DFT results

r2SCAN meta-GGA run on SrNiAl3 (I4mm), spin-orbit: if heavy finished: r2SCAN square-wire resistivity ρ (w = 8 nm, T = 300 K, any SOC correction included) = 28.2 uOhm cm
r2SCAN meta-GGA run on MgZr3O (magnesium zirconium oxide) (Cmcm, No. 63) finished: r2SCAN square-wire resistivity ρ (w = 8 nm, T = 300 K, any SOC correction included) = 37.6 uOhm cm, Drude momentum relaxation time of electrons at 300 K in r2SCAN, with any spin-orbit coupling correction included = 10.9 fs, phonon-limited resistivity at 77 K from the Ziman formula (r2SCAN, including any spin-orbit correction) = 7.29 uOhm cm, Drude plasma energy at the r2SCAN level, with any correction for the spin-orbit interaction = 2.91 eV, (1/ρ)(dρ/dT) of the phonon-limited resistivity at 300 K in r2SCAN with any SOC correction = 0.380 % per K, electrical resistivity anisotropy ratio (max/min) = 4.80
r2SCAN meta-GGA run on intermetallic MgAg3 (P63/mmc, No. 194), spin-orbit: if heavy finished: r2SCAN square-wire resistivity ρ (w = 8 nm, T = 300 K, any SOC correction included) = 13.9 uOhm cm
r2SCAN meta-GGA run on YZr5N4 (yttrium zirconium nitride) (C2/m, No. 12) finished: r2SCAN square-wire resistivity ρ (w = 8 nm, T = 300 K, any SOC correction included) = 39.0 uOhm cm, Drude momentum relaxation time of electrons at 300 K in r2SCAN, with any spin-orbit coupling correction included = 9.5 fs, phonon-limited resistivity at 77 K from the Ziman formula (r2SCAN, including any spin-orbit correction) = 5.27 uOhm cm, Drude plasma energy at the r2SCAN level, with any correction for the spin-orbit interaction = 3.14 eV, (1/ρ)(dρ/dT) of the phonon-limited resistivity at 300 K in r2SCAN with any SOC correction = 0.420 % per K, electrical resistivity anisotropy ratio (max/min) = 3.68
r2SCAN meta-GGA run on Li8NiPd3Si4 (lithium nickel palladium silicide) (P-43m, No. 215), spin-orbit: if heavy finished: r2SCAN square-wire resistivity ρ (w = 8 nm, T = 300 K, any SOC correction included) = 25.3 uOhm cm
r2SCAN meta-GGA run on Y3InN2 (P63/mmc) finished: r2SCAN square-wire resistivity ρ (w = 8 nm, T = 300 K, any SOC correction included) = 35.9 uOhm cm, Drude momentum relaxation time of electrons at 300 K in r2SCAN, with any spin-orbit coupling correction included = 9.2 fs, phonon-limited resistivity at 77 K from the Ziman formula (r2SCAN, including any spin-orbit correction) = 6.90 uOhm cm, Drude plasma energy at the r2SCAN level, with any correction for the spin-orbit interaction = 3.89 eV, phonon-limited TCR at 300 K = 0.360 % per K, resistivity along the most resistive direction divided by that along the least resistive (r²SCAN, any spin-orbit correction included) = 16.02
r2SCAN meta-GGA run on Ca2YCu2Si2S (R-3m, No. 166) finished: r2SCAN square-wire resistivity ρ (w = 8 nm, T = 300 K, any SOC correction included) = 32.0 uOhm cm, Drude momentum relaxation time of electrons at 300 K in r2SCAN, with any spin-orbit coupling correction included = 16.7 fs, phonon-limited resistivity at 77 K from the Ziman formula (r2SCAN, including any spin-orbit correction) = 3.25 uOhm cm, Drude plasma energy at the r2SCAN level, with any correction for the spin-orbit interaction = 3.40 eV, (1/ρ)(dρ/dT) of the phonon-limited resistivity at 300 K in r2SCAN with any SOC correction = 0.382 % per K, electrical resistivity anisotropy ratio (max/min) = 96.73
r2SCAN meta-GGA run on ThCr2Si2-type ScCo2Si2, spin-orbit: if heavy finished: r2SCAN square-wire resistivity ρ (w = 8 nm, T = 300 K, any SOC correction included) = 19.1 uOhm cm
r2SCAN meta-GGA run on MgTi2N3 (magnesium titanium nitride) (Immm, No. 71), spin-orbit: if heavy finished: r2SCAN square-wire resistivity ρ (w = 8 nm, T = 300 K, any SOC correction included) = 33.1 uOhm cm
r2SCAN meta-GGA run on Ti2NiAl4Si (titanium nickel aluminum silicide) (Pmmm, No. 47), spin-orbit: if heavy finished: r2SCAN square-wire resistivity ρ (w = 8 nm, T = 300 K, any SOC correction included) = 21.5 uOhm cm
r2SCAN meta-GGA run on MgSi (magnesium silicide) (P21/m, No. 11) finished: r2SCAN square-wire resistivity ρ (w = 8 nm, T = 300 K, any SOC correction included) = 50.6 uOhm cm, Drude momentum relaxation time of electrons at 300 K in r2SCAN, with any spin-orbit coupling correction included = 12.8 fs, phonon-limited resistivity at 77 K from the Ziman formula (r2SCAN, including any spin-orbit correction) = 4.95 uOhm cm, Drude plasma energy at the r2SCAN level, with any correction for the spin-orbit interaction = 3.15 eV, phonon-limited TCR at 300 K = 0.383 % per K, resistivity along the most resistive direction divided by that along the least resistive (r²SCAN, any spin-orbit correction included) = 2.50
r2SCAN meta-GGA run on ScCoB2 (scandium cobalt boride) (Cmcm, No. 63), spin-orbit: if heavy finished: r2SCAN square-wire resistivity ρ (w = 8 nm, T = 300 K, any SOC correction included) = 20.5 uOhm cm
r2SCAN meta-GGA run on CaRh2Si2 (calcium rhodium silicide) (I4/mmm, No. 139), spin-orbit: if heavy finished: r2SCAN square-wire resistivity ρ (w = 8 nm, T = 300 K, any SOC correction included) = 22.6 uOhm cm
r2SCAN meta-GGA run on WC-type VN (P-6m2), spin-orbit: if heavy finished: r2SCAN square-wire resistivity ρ (w = 8 nm, T = 300 K, any SOC correction included) = 86.0 uOhm cm
r2SCAN meta-GGA run on CaAg2Si2 (calcium silver silicide) (I4/mmm, No. 139), spin-orbit: if heavy finished: r2SCAN square-wire resistivity ρ (w = 8 nm, T = 300 K, any SOC correction included) = 19.8 uOhm cm
r2SCAN meta-GGA run on intermetallic Co4Be17Al3 (P-4m2, No. 115) finished: r2SCAN square-wire resistivity ρ (w = 8 nm, T = 300 K, any SOC correction included) = 58.4 uOhm cm, Drude momentum relaxation time of electrons at 300 K in r2SCAN, with any spin-orbit coupling correction included = 27.8 fs, phonon-limited resistivity at 77 K from the Ziman formula (r2SCAN, including any spin-orbit correction) = 1.04 uOhm cm, Drude plasma energy at the r2SCAN level, with any correction for the spin-orbit interaction = 2.52 eV, phonon-limited TCR at 300 K = 0.525 % per K, resistivity along the most resistive direction divided by that along the least resistive (r²SCAN, any spin-orbit correction included) = 1.36
r2SCAN meta-GGA run on In3Se4 (indium selenide) (R-3m, No. 166) finished: r2SCAN square-wire resistivity ρ (w = 8 nm, T = 300 K, any SOC correction included) = 93.9 uOhm cm, Drude momentum relaxation time of electrons at 300 K in r2SCAN, with any spin-orbit coupling correction included = 4.5 fs, phonon-limited resistivity at 77 K from the Ziman formula (r2SCAN, including any spin-orbit correction) = 22.60 uOhm cm, Drude plasma energy at the r2SCAN level, with any correction for the spin-orbit interaction = 3.31 eV, (1/ρ)(dρ/dT) of the phonon-limited resistivity at 300 K in r2SCAN with any SOC correction = 0.340 % per K, electrical resistivity anisotropy ratio (max/min) = 7.47
r2SCAN meta-GGA run on MoP (P-6m2), spin-orbit: if heavy finished: r2SCAN square-wire resistivity ρ (w = 8 nm, T = 300 K, any SOC correction included) = 17.2 uOhm cm
r2SCAN meta-GGA run on Co4Si7P (P-43m, No. 215), spin-orbit: if heavy finished: r2SCAN square-wire resistivity ρ (w = 8 nm, T = 300 K, any SOC correction included) = 24.8 uOhm cm
r2SCAN meta-GGA run on Ru2ZnB (ruthenium zinc boride) (P-6m2, No. 187), spin-orbit: if heavy finished: r2SCAN square-wire resistivity ρ (w = 8 nm, T = 300 K, any SOC correction included) = 17.8 uOhm cm
r2SCAN meta-GGA run on Nb2SiC (P63/mmc, No. 194), spin-orbit: if heavy finished: r2SCAN square-wire resistivity ρ (w = 8 nm, T = 300 K, any SOC correction included) = 26.9 uOhm cm
r2SCAN meta-GGA run on Sc3B4O (R-3m, No. 166), spin-orbit: if heavy finished: r2SCAN square-wire resistivity ρ (w = 8 nm, T = 300 K, any SOC correction included) = 35.1 uOhm cm